Compound; Symmetry; Case; Method; Remark; Result
2H β-copper thiocyanate(10-10) surface; -; CuSCN termination above CuSCN; r²SCAN; -; surface energy per unit area 0.15 J/m2
silver zinc aluminum selenide (AgZn2AlSe4); I-42m; V_Ag; r²SCAN with HSE06 band edges; further charges may be stable; "number of singly occupied orbitals in the 0 charge state 1; number of singly occupied orbitals in the -1 charge state 0.00"
o-hafnium dioxide; Pca21; Al_Hf-Mg_Hf; HSE06; -; association energy for Al_Hf^- + Mg_Hf^2- ⇌ (Al_Hf-Mg_Hf)^3- (energy cost of separating the pair) -0.11 eV
SmSI-type hafnium nitride chloride(0001) surface; -; Cl termination above Hf; r²SCAN+rVV10; -; vertical relaxation of surface chlorine (negative towards the centre of the slab) 0.00 Å